InAlO3 (R3c) was studied in vdW-DF (remark: doubtful), where its directional harmonic mean hole mass ⟨1/mh*⟩⁻¹ equals 2.881 mₑ.
Within GGA-PBE, CdCl8Li4Zn (F-43m, cubic) (remark: doubtful) is found to have a directional harmonic mean hole mass ⟨1/mh*⟩⁻¹ of 1.152 mₑ.
Na2NbO6Ta (R3, rhombohedral) was studied in GGA-PBE (remark: doubtful), where its directional harmonic mean hole mass ⟨1/mh*⟩⁻¹ equals 4.243 mₑ.
Within TASK, MgZn3S3Se (Pm) is found to have a directional harmonic mean hole mass ⟨1/mh*⟩⁻¹ of 0.506 mₑ.
Within DFT-LDA, AlGaIn2O6 (R3, rhombohedral) is found to have a directional harmonic mean hole mass ⟨1/mh*⟩⁻¹ of 1.852 mₑ and an alloy formation enthalpy from the R3 parent compounds In3AlO6 and Ga3AlO6 of 4.947 meV/atom.
Within GGA-PBEsol, AsO6PbSb (P-31c, trigonal) is found to have a directional harmonic mean hole mass ⟨1/mh*⟩⁻¹ of 0.645 mₑ.
AlGaInP3 (P3m1, trigonal) was studied in PBE+D3(BJ), where its directional harmonic mean hole mass ⟨1/mh*⟩⁻¹ equals 0.250 mₑ.
Within PBE+D3(BJ), W2Mo2S2Te5Se (Pm) is found to have a directional harmonic mean hole mass ⟨1/mh*⟩⁻¹ of 1.503 mₑ and an alloy formation enthalpy from the Pmn21 parent compounds WMoSSe3 and WMoSTe3 of -6.454 meV/atom.
La3O14Ta2Y3 (Pm, monoclinic) was studied in GGA-PBEsol, where its directional harmonic mean hole mass ⟨1/mh*⟩⁻¹ equals 1.883 mₑ.
Within DFT-LDA, Ag2BiCs4Sb (Amm2, orthorhombic) is found to have a directional harmonic mean hole mass ⟨1/mh*⟩⁻¹ of 1.299 mₑ.
AgCl6CsInRb (F-43m, cubic) was studied in PBE+D3 (remark: doubtful), where its directional harmonic mean hole mass ⟨1/mh*⟩⁻¹ equals 0.703 mₑ.
Al4CdSe8Zn (C2, monoclinic) was studied in mBJ (remark: doubtful), where its directional harmonic mean hole mass ⟨1/mh*⟩⁻¹ equals 0.722 mₑ.
NaO3I (P213) was studied in GGA-PBEsol (remark: doubtful), where its directional harmonic mean hole mass ⟨1/mh*⟩⁻¹ equals 3.010 mₑ.
A 2D sheet of ordered GaTe0.5Se0.5 (Cm, monoclinic) (2 layers thick) was studied in PBE+D3(BJ), where its directional harmonic mean hole mass ⟨1/mh*⟩⁻¹ equals 0.705 mₑ.
Within r²SCAN, Al2As3Ga2Sb (Pmm2, orthorhombic) (remark: doubtful) is found to have a directional harmonic mean hole mass ⟨1/mh*⟩⁻¹ of 0.177 mₑ.
AsCa2Cd2I2Sb (Fmm2, orthorhombic) was studied in GGA-PBE (remark: doubtful), where its directional harmonic mean hole mass ⟨1/mh*⟩⁻¹ equals 1.757 mₑ.
Within r²SCAN+D3(BJ), GeSeS (I212121) (remark: doubtful) is found to have a directional harmonic mean hole mass ⟨1/mh*⟩⁻¹ of 0.525 mₑ.
Within DFT-LDA, ordered Hf0.5Zr0.5Cl4 (P2, monoclinic) (remark: doubtful) is found to have a directional harmonic mean hole mass ⟨1/mh*⟩⁻¹ of 1.387 mₑ.
Within r²SCAN, CaCdSn2O6 (R3) is found to have a directional harmonic mean hole mass ⟨1/mh*⟩⁻¹ of 2.198 mₑ and an alloy formation enthalpy from the R-3 parent compounds CaSnO3 and CdSnO3 of -4.930 meV/atom.
Within GGA-PBE, Ga5P3As2 (R3m) is found to have a directional harmonic mean hole mass ⟨1/mh*⟩⁻¹ of 0.136 mₑ.
PdPt3Si4Ti4 (P-43m, cubic) was studied in AM05, where its directional harmonic mean hole mass ⟨1/mh*⟩⁻¹ equals 0.778 mₑ.
Within GLLB-SC, alpha-CsPbI3 (Pm-3m) is found to have a directional harmonic mean hole mass ⟨1/mh*⟩⁻¹ of 0.170 mₑ.
Within GGA-PBE, LiTaO3 (R-3c) is found to have a directional harmonic mean hole mass ⟨1/mh*⟩⁻¹ of 1.774 mₑ.
Zn3CdS3Se (Amm2) was studied in r²SCAN, where its directional harmonic mean hole mass ⟨1/mh*⟩⁻¹ equals 0.401 mₑ, its Hill shear modulus equals 27.31 GPa, its aggregate Young's modulus Y (VRH) equals 72.32 GPa, its highest Γ-point phonon frequency of the simulation cell equals 313.5 cm^-1, its alloy formation enthalpy from the Amm2 parent compounds Zn4S3Se and Cd4S3Se equals 36.07 meV/atom and its Poisson's ratio νH in the Hill approximation equals 0.324.
Within GGA-PBEsol, Cd9Hg2S12Zn (Cm, monoclinic) is found to have a directional harmonic mean hole mass ⟨1/mh*⟩⁻¹ of 0.271 mₑ and an alloy formation enthalpy from the Cm parent compounds Cd3ZnS4 and Cd3HgS4 of -2.631 meV/atom.
Ag6InLiS4 (I222, orthorhombic) was studied in GGA-PBEsol, where its directional harmonic mean hole mass ⟨1/mh*⟩⁻¹ equals 0.871 mₑ.
GaIn3Se8Tl4 (P-42m, tetragonal) was studied in GGA-PBEsol, where its directional harmonic mean hole mass ⟨1/mh*⟩⁻¹ equals 0.422 mₑ and its alloy formation enthalpy from the I4/mcm parent compounds TlInSe2 and TlGaSe2 equals 3.000 meV/atom.
ordered AgBr0.25Cl0.75 (P-43m, cubic) was studied in r²SCAN, where its directional harmonic mean hole mass ⟨1/mh*⟩⁻¹ equals 0.849 mₑ, its highest Γ-point phonon frequency of the simulation cell equals 193.8 cm^-1 and its alloy formation enthalpy from the F-43m parent compounds AgBr and AgCl equals 0.770 meV/atom.
A 2D sheet of 4H-gallium monoselenide (2 layers thick) was studied in PBE+D3(BJ), where its directional harmonic mean hole mass ⟨1/mh*⟩⁻¹ equals 2.056 mₑ.
SSeW (R3m, rhombohedral) was studied in PBE+D3(BJ), where its directional harmonic mean hole mass ⟨1/mh*⟩⁻¹ equals 0.715 mₑ.
Within GGA-PBEsol, ordered Mg0.5Hg0.5Se (P-4m2, tetragonal) is found to have a directional harmonic mean hole mass ⟨1/mh*⟩⁻¹ of 0.176 mₑ and a highest Γ-point phonon frequency of the simulation cell of 278.0 cm^-1.
A sheet of InTe (P63/mmc) (2 layers) was studied in r²SCAN+D3(BJ), where its directional harmonic mean hole mass ⟨1/mh*⟩⁻¹ equals 1.901 mₑ.